Calculated properties

Crystal  Symmetry  Functional  ΔH_mix relative to In3GaSb4 (I-42m) and In3AlSb4 (I-42m) [meV per atom]
In6AlGaSb8  Amm2  PBEsol  0.046